Relaxed structures from a DFT study of the reaction NbF5* → NbF4* + F* on Si-terminated NbSi2(10-12) precovered with 3.3 N(CH3)2 per nm²

They can include metastable forms and reference structures, such as a clean host or a free molecule. Learned potentials proposed many of the starting structures, and made any amorphous part.

A slab (C10H30N5Nb27Si60), relaxed in rev-vdW-DF2 with the first 45 atoms held:
132
Lattice="14.3393 0 0 -4.658 10.7008 0 0 0 25" pbc="T T F"
Si 10.837 1.617 6
Si 6.56 2.243 6.037
Si -0.275 5.184 6
Si 9.787 5.81 6.037
Si 2.952 8.751 6
Si -1.325 9.377 6.037
Si 13.782 0.504 6.487
Si 2.67 4.071 6.487
Si 5.897 7.638 6.487
Nb 8.364 0.541 6.881
Si 4.105 1.081 6.863
Nb 11.592 4.108 6.881
Si 7.332 4.648 6.863
Nb 0.479 7.674 6.881
Si 10.559 8.215 6.863
Nb 0.284 2.986 7.313
Nb 3.511 6.553 7.313
Nb 6.738 10.12 7.313
Nb 1.702 0.082 7.744
Nb 4.929 3.648 7.744
Nb 8.156 7.215 7.744
Si 9.119 3.031 7.763
Si -1.993 6.598 7.763
Si 1.234 10.165 7.763
Si 12.238 1.901 8.138
Si 1.126 5.468 8.138
Si 4.353 9.035 8.138
Si 6.803 2.023 8.588
Si 2.526 2.649 8.626
Si 10.03 5.59 8.588
Si 5.753 6.216 8.626
Si -1.082 9.157 8.588
Si 8.981 9.783 8.626
Si 9.748 0.911 9.076
Si -1.364 4.478 9.076
Si 1.863 8.045 9.076
Nb 4.331 0.947 9.47
Si 0.071 1.487 9.451
Nb 7.558 4.514 9.47
Si 3.298 5.054 9.451
Nb 10.785 8.081 9.47
Si 6.525 8.621 9.451
Nb 10.589 3.393 9.901
Nb -0.523 6.96 9.901
Nb 2.704 10.526 9.901
Nb 12.009 0.508 10.306
Si 5.076 3.425 10.311
Nb 0.895 4.067 10.296
Si 8.311 6.987 10.313
Nb 4.121 7.628 10.291
Si -2.806 10.554 10.315
Si 8.216 2.291 10.714
Si 11.446 5.852 10.732
Si 0.331 9.42 10.72
Si 4.941 10.165 11.127
Si 2.703 2.432 11.23
Si 12.829 3.069 11.201
Si 5.946 6.006 11.218
Si 1.726 6.621 11.189
Si 9.155 9.565 11.226
Si 5.693 1.328 11.73
Si 8.946 4.899 11.739
Si -2.161 8.446 11.741
Nb 0.297 1.38 12.02
Nb 3.545 4.935 12.002
Nb 6.756 8.503 12.023
Si 10.42 1.899 12.204
Si -0.72 5.462 12.202
Si 2.51 9.042 12.179
Nb 3.327 0.214 12.397
Nb 6.544 3.791 12.396
Nb 9.784 7.35 12.408
Si 12.297 0.417 12.931
Nb 7.939 0.842 12.887
Si 1.186 3.988 12.883
Nb 11.217 4.382 12.913
Si 4.363 7.52 12.885
Nb 0.107 7.943 12.88
Si 4.105 2.665 13.189
Si 7.344 6.231 13.186
Si -3.759 9.79 13.16
Si 5.318 10.112 13.516
Si 8.804 3.221 13.552
Si -2.288 6.776 13.623
Si 0.925 10.314 13.595
Si 2.257 6.543 13.845
Si -0.975 3.049 13.865
N 6.701 0.347 14.865
N 9.871 3.839 14.898
N -1.158 7.54 14.866
H 1.256 1.582 14.96
H -2.015 9.482 15.035
H 5.796 2.259 15.111
H 9.108 5.81 15.127
H 10.719 1.905 15.226
H 2.897 9.121 15.162
H -0.368 5.614 15.252
N -0.435 2.717 15.513
N 2.787 6.026 15.465
H 1.364 4.468 15.627
H 4.435 7.353 15.592
C 6.223 1.451 15.718
C 9.428 4.962 15.744
C -1.598 8.692 15.672
C 2.616 10.005 15.748
C 0.598 1.745 15.827
C 10.2 2.696 15.784
C -0.593 6.541 15.794
H 4.846 5.637 15.86
H 3.039 3.982 15.973
C 4.071 6.414 16.03
H 0.169 0.761 16.108
C 2.301 4.808 16.085
H 9.282 2.272 16.232
H 0.339 6.93 16.237
H -0.728 9.108 16.21
H 3.516 10.401 16.248
H 7.072 1.862 16.291
H 5.455 1.094 16.43
H 12.56 4.036 16.434
H 8.588 4.661 16.398
H 10.27 5.296 16.376
H -2.363 8.385 16.41
H 1.879 9.702 16.516
H 10.841 3.04 16.603
H -1.314 6.318 16.603
H 1.217 2.103 16.67
C -1.038 3.275 16.705
H 3.973 6.566 17.122
H 2.127 4.96 17.169
H 12.811 2.499 17.327
H -0.266 3.757 17.336
